Calculated properties

Ir_Ru defect 0.3 Å below the Ru(101̄1) surface / BEEF-vdW on rescaled rev-vdW-DF2 geometries (remark: the same calculation in rev-vdW-DF2 missed its lab check on pure metals) / substitution energy (Ir taken from solid Ir, Ru returned to solid Ru): -0.38 eV / segregation energy (from the like site 4.4 Å deep, negative if this site is favored): -0.17 eV
hydrogen replacing one titanium atom 4.5 Å below the silicon-terminated (021) face of C49-TiSi₂, axes a < c < b, H sits at the side of the vacancy, whose formation is included / BEEF-vdW on rescaled rev-vdW-DF2 geometries (remark: the same calculation in rev-vdW-DF2 missed its lab check on pure metals; the real surface would probably be partly covered by its own adatoms) / substitution energy (H taken from gaseous ½ H2, Ti returned to solid Ti): 3.92 eV
Rh in place of one Mo atom in the top plane of the Mo(100) surface / r²SCAN+rVV10 on rescaled rev-vdW-DF2 geometries (remark: the same calculation in rev-vdW-DF2 missed its lab check on pure metals) / substitution energy (Rh taken from solid Rh, Mo returned to solid Mo): -1.05 eV / segregation energy (from the like site 4.6 Å deep, negative if this site is favored): -1.45 eV